Simulation summary

HISS run on monoclinic HfO2 (P21/c), vacancy of O next to a vacancy of O, on the O site with 4 Hf neighbours at a mean 2.20 Å and the O site with 4 Hf neighbours at a mean 2.20 Å, net spin 0 μB at charge -2 and 1 μB at charge -3 (remark: the spin is unsure) finished: ΔQ in the one-dimensional configuration coordinate diagram (-2/-3) = 1.73 amu^½ Å, largest atomic displacement between the -2 and -3 charge states = 0.06 Å
HSE06 run on cubic Sc2O3, vacancy on the scandium sublattice (V_Sc), on Sc bonded to 6 O at 2.12 Å on average, magnetization 0 μB per cell at charge -1 and 1 μB per cell at charge -2, not the lowest-energy form at charge -2 (remark: one charge is never the lowest (negative U)) finished: ΔQ in the one-dimensional configuration coordinate diagram (-1/-2) = 5.25 amu^½ Å, largest atomic displacement between the -1 and -2 charge states = 0.80 Å
DD-r²SCAN run on zinc-blende GaSb (F-43m), vacancy on the gallium sublattice (V_Ga), M_tot = 1 μ_B at q = -2, M_tot = 0 μ_B at q = -3 (remark: depends on the cell's size) finished: ΔQ in the one-dimensional configuration coordinate diagram (-2/-3) = 2.27 amu^½ Å, largest atomic displacement between the -2 and -3 charge states = 0.09 Å
HISS run on alpha-Al2O3, aluminum-site technetium (Tc_Al), M_tot = 1 μ_B at q = -1, M_tot = 0 μ_B at q = -2 finished: ΔQ in the one-dimensional configuration coordinate diagram (-1/-2) = 1.47 amu^½ Å, largest atomic displacement between the -1 and -2 charge states = 0.10 Å
HSE06 run on α-quartz SiO2, zirconium-aluminum pair (Zr_Si–Al_Si), spin-polarized, total moment 2 μB at charge state +1 and 1 μB at charge state 0, not the lowest-energy structure but a metastable one at charge state +1 (remark: the same atoms are lower as another defect) finished: ΔQ in the one-dimensional configuration coordinate diagram (+1/0) = 3.45 amu^½ Å, largest atomic displacement between the +1 and 0 charge states = 0.27 Å
DD-r²SCAN run on tetragonal SrTiO3 (I4/mcm), titanium-site ruthenium (Ru_Ti), M_tot = 2 μ_B at q = 0, M_tot = 1 μ_B at q = -1 (remark: depends on the cell's size; may include a distortion of the host itself) finished: ΔQ in the one-dimensional configuration coordinate diagram (0/-1) = 1.53 amu^½ Å, largest atomic displacement between the 0 and -1 charge states = 0.09 Å
HSE06 run on lanthanum substituting for hafnium near the interface of amorphous HfO2 on amorphous InGaZn4O7, within a-HfO2, 0.8 Å beyond interface 1, first shell of 5 O (remark: one site in one model; a metastable level; involves a charge at which the stack's own anions bond to each other; this method missed its lab check; includes rebonding) finished: ΔQ = (Σ mi ΔR_i²)^½ between charge states +1 and 0 = 10.4 amu^½ Å
r²SCAN run on monoclinic ZrO2 (P21/c), zirconium-site tin (Sn_Zr), M_tot = 1 μ_B at q = -1, M_tot = 0 μ_B at q = -2 (remark: one charge is never the lowest (negative U)) finished: ΔQ in the one-dimensional configuration coordinate diagram (-1/-2) = 2.04 amu^½ Å, largest atomic displacement between the -1 and -2 charge states = 0.19 Å
DD-r²SCAN run on Ge-I, indium-aluminum pair (In_Ge–Al_Ge), M_tot = 1 μ_B at q = -1, M_tot = 0 μ_B at q = -2 (remark: the pair isn't bound at some charges) finished: ΔQ in the one-dimensional configuration coordinate diagram (-1/-2) = 2.20 amu^½ Å, largest atomic displacement between the -1 and -2 charge states = 0.10 Å
DD-r²SCAN run on diamond cubic Si (Fd-3m), chromium-aluminum pair (Cr_i–Al_Si), M_tot = 4 μ_B at q = +1, M_tot = 5 μ_B at q = 0 finished: ΔQ in the one-dimensional configuration coordinate diagram (+1/0) = 0.99 amu^½ Å, largest atomic displacement between the +1 and 0 charge states = 0.06 Å
HSE06 run on V_As near the HfO2/GaAs(110) interface, distance into GaAs from interface 1 of 3.1 Å, interface 1 being the upper (110) face of GaAs against HfO2, neighbours 4 Ga (remark: one site in one model; the defect moves or rebonds away from this site; this method missed its lab check; includes rebonding) finished: ΔQ = (Σ mi ΔR_i²)^½ between charge states +1 and -1 = 13.7 amu^½ Å
HISS run on wurtzite AlN, aluminum-site tungsten (W_Al), M_tot = 1 μ_B at q = +2, M_tot = 2 μ_B at q = +1 finished: ΔQ in the one-dimensional configuration coordinate diagram (+2/+1) = 1.63 amu^½ Å, largest atomic displacement between the +2 and +1 charge states = 0.10 Å
DD-r²SCAN run on cubic Y2O3, oxygen-site chlorine (Cl_O), M_tot = 1 μ_B at q = 0, M_tot = 2 μ_B at q = -1 finished: ΔQ in the one-dimensional configuration coordinate diagram (0/-1) = 2.82 amu^½ Å, largest atomic displacement between the 0 and -1 charge states = 0.15 Å
r²SCAN run on anatase TiO2, titanium-site magnesium (Mg_Ti), M_tot = 2 μ_B at q = +2, M_tot = 1 μ_B at q = +1 (remark: the same atoms are lower as another defect; one charge would lose its carrier to a band) finished: ΔQ in the one-dimensional configuration coordinate diagram (+2/+1) = 1.88 amu^½ Å, largest atomic displacement between the +2 and +1 charge states = 0.13 Å
r²SCAN run on bixbyite In2O3 (Ia-3), Ga on In's site next to a vacancy of In, on the In site with 6 O neighbours at a mean 2.19 Å and the In site with 6 O neighbours at a mean 2.19 Å, net spin 0 μB at charge -1 and 1 μB at charge -2, in a metastable form at charge -1 (remark: one charge is never the lowest (negative U)) finished: ΔQ in the one-dimensional configuration coordinate diagram (-1/-2) = 5.43 amu^½ Å, largest atomic displacement between the -1 and -2 charge states = 0.77 Å
HSE06 run on nitrogen substituting for oxygen near the interface of amorphous SiO2 on amorphous InGaZnO4, at a depth of 2.5 Å in amorphous InGaZnO4 from interface 1, with 1 Ga, 1 In and 1 Zn nearest neighbors (remark: one site in one model; a metastable level; the glass itself may hold the carrier; a nearby site is lower; a lower state of another sort isn't counted; includes a wider rearrangement of the stack; not converged with the cell's size; an unsure charge correction; its depth differs with its charge; this method missed its lab check; includes rebonding) finished: ΔQ = (Σ mi ΔR_i²)^½ between charge states +5 and +4 = 28.3 amu^½ Å
HSE06 run on Ga vacancy near the Al2SiO5/GaN(0001) interface, 6.1 Å into GaN from interface 1, Ga-polarity (0001) face of GaN touching Al2SiO5, 4 bonds to N (remark: one site in one model; the defect moves or rebonds away from this site; this method missed its lab check; includes rebonding) finished: ΔQ = (Σ mi ΔR_i²)^½ between charge states +2 and 0 = 13.3 amu^½ Å
DD-r²SCAN run on hexagonal GaN, vacancy-manganese pair (V_N–Mn_Ga), M_tot = 4 μ_B at q = +3, M_tot = 3 μ_B at q = +2 finished: ΔQ in the one-dimensional configuration coordinate diagram (+3/+2) = 3.75 amu^½ Å, largest atomic displacement between the +3 and +2 charge states = 0.25 Å
DD-r²SCAN run on C (Fd-3m), S on C's site next to a vacancy of C, net spin 1 μB at charge -1 and 0 μB at charge -2 finished: ΔQ in the one-dimensional configuration coordinate diagram (-1/-2) = 0.44 amu^½ Å, largest atomic displacement between the -1 and -2 charge states = 0.04 Å
HISS run on 4H-SiC (P63mc), carbon-site aluminum (Al_C), h configuration on the C sublattice, M(q = 0) = 1 μ_B, M(q = -1) = 0 μ_B, with the q = -1 state metastable (remark: the same atoms are lower as another defect) finished: ΔQ in the one-dimensional configuration coordinate diagram (0/-1) = 0.80 amu^½ Å, largest atomic displacement between the 0 and -1 charge states = 0.06 Å
HSE06 run on zinc-blende AlAs (F-43m), vacancy on the aluminum sublattice (V_Al), M_tot = 1 μ_B at q = -2, M_tot = 0 μ_B at q = -3 finished: ΔQ in the one-dimensional configuration coordinate diagram (-2/-3) = 3.38 amu^½ Å, largest atomic displacement between the -2 and -3 charge states = 0.29 Å
HSE06 run on interstitial H defect in the near-interface region of a HfO2/SiO2/Si0.75Ge0.25(001) stack with the Si0.75Ge0.25 strained to match Si, 0.3 Å into the amorphous SiO2 from interface 4, the lower (001) face of Si0.75Ge0.25 against SiO2, bonded to 1 O at charge +1, bonded to 1 Si at charge -1 (remark: one site in one model; not converged with the cell's size; its depth differs with its charge; this method missed its lab check; includes rebonding) finished: ΔQ = (Σ mi ΔR_i²)^½ between charge states +1 and -1 = 23.0 amu^½ Å
HSE06 run on interstitial H near the Al2O3/Ge(001) interface, 0.9 Å into the amorphous Al2O3 from interface 1, the upper (001) face of Ge against Al2O3, bonded to 1 O at charge +1, bonded to 1 O at charge -1 (remark: one site in one model; a metastable level; includes a wider rearrangement of the stack; the H stays a proton, with its electrons on the stack's own atoms; this method missed its lab check; includes rebonding) finished: ΔQ = (Σ mi ΔR_i²)^½ between charge states +1 and 0 = 11.4 amu^½ Å
DD-r²SCAN run on cubic magnesium oxide (MgO) (Fm-3m), magnesium-site lead (Pb_Mg), M_tot = 1 μ_B at q = +1, M_tot = 0 μ_B at q = 0 finished: ΔQ in the one-dimensional configuration coordinate diagram (+1/0) = 1.08 amu^½ Å, largest atomic displacement between the +1 and 0 charge states = 0.09 Å
HISS run on hexagonal GeO2, oxygen-site sulfur (S_O), spin-polarized, total moment 0 μB at charge state +2 and 1 μB at charge state +1, not the lowest-energy structure but a metastable one at charge state +1 (remark: it has rearranged away from the named sites; the same atoms are lower as another defect) finished: ΔQ in the one-dimensional configuration coordinate diagram (+2/+1) = 8.43 amu^½ Å, largest atomic displacement between the +2 and +1 charge states = 0.48 Å
HSE06 run on A-type La2O3, oxygen-site carbon (C_O), spin-polarized, total moment 1 μB at charge state +5 and 0 μB at charge state +4, not the lowest-energy structure but a metastable one at charge state +4 (remark: one charge is never the lowest (negative U); an unsure charge correction) finished: ΔQ in the one-dimensional configuration coordinate diagram (+5/+4) = 2.78 amu^½ Å, largest atomic displacement between the +5 and +4 charge states = 0.24 Å
HISS run on zincite (ZnO), vacancy-sulfur pair (V_O–S_O), M_tot = 1 μ_B at q = +1, M_tot = 0 μ_B at q = 0 (remark: one charge is never the lowest (negative U)) finished: ΔQ in the one-dimensional configuration coordinate diagram (+1/0) = 5.29 amu^½ Å, largest atomic displacement between the +1 and 0 charge states = 0.33 Å
HSE06 run on Si vacancy near the HfSiO4/Si(001) interface, in Si, d = 1.8 Å from interface 1 (top Si(001) face/HfSiO4), site CN = 4 (Si) (remark: one site in one model; the defect moves or rebonds away from this site; includes a wider rearrangement of the stack; not converged with the cell's size; this method missed its lab check; includes rebonding) finished: ΔQ = (Σ mi ΔR_i²)^½ between charge states 0 and -2 = 20.1 amu^½ Å
HSE06 run on V_As near the Al2O3/In0.5Ga0.5As(110) interface, In0.5Ga0.5As side of interface 1 (upper (110) face, against Al2O3), 7.1 Å deep, coordinated by 2 Ga + 2 In (remark: one site in one model; one charge is only metastable; includes a wider rearrangement of the stack; this method missed its lab check; includes rebonding) finished: ΔQ = (Σ mi ΔR_i²)^½ between charge states -1 and -3 = 19.1 amu^½ Å
HSE06 run on 2H-MoS2 (P63/mmc), Ti on Mo's site, net spin 0 μB at charge 0 and 1 μB at charge -1 finished: ΔQ in the one-dimensional configuration coordinate diagram (0/-1) = 0.34 amu^½ Å, largest atomic displacement between the 0 and -1 charge states = 0.01 Å
HSE06 run on N on O's site near the interface of amorphous Al2O3 on amorphous InGaZnO4, 1.4 Å into the amorphous Al2O3 from interface 2, at a site bonded to 3 Al (remark: one site in one model; a metastable level; includes a wider rearrangement of the stack; not converged with the cell's size; this method missed its lab check; includes rebonding) finished: ΔQ = (Σ mi ΔR_i²)^½ between charge states +3 and +2 = 19.7 amu^½ Å
HSE06 run on near-interfacial Ga_i defect in an a-Al2O3/a-InGa3Zn2O8 stack, 1.3 Å into the amorphous InGa3Zn2O8 from interface 1, bonded to 4 O at charge +3, bonded to 1 Ga + 3 O at charge +1 (remark: one site in one model; one charge is only metastable; includes a wider rearrangement of the stack; the defect moves or rebonds away from this site; not converged with the cell's size; an unsure charge correction; this method missed its lab check; includes rebonding) finished: ΔQ = (Σ mi ΔR_i²)^½ between charge states +3 and +1 = 25.6 amu^½ Å